## single Zr atom adsorbed at an A-type, square-microfaceted step of Ag(111)
RPBE results
remark: the same calculation in r2SCAN+rVV10 missed its lab check on metal adatoms; the adatom is metastable, as it's lower once it enters or rearranges the surface; functionals disagree on its spin
adsorption energy at the step foot, relative to the free atom (negative = bound): -3.478 eV

## one adsorbed gold atom at a step with a triangular microfacet (B type) on the (0001) surface of rhenium
RPBE results
remark: the same calculation in r2SCAN+rVV10 missed its lab check on metal adatoms
adsorption energy at the step foot, relative to the free atom (negative = bound): -3.111 eV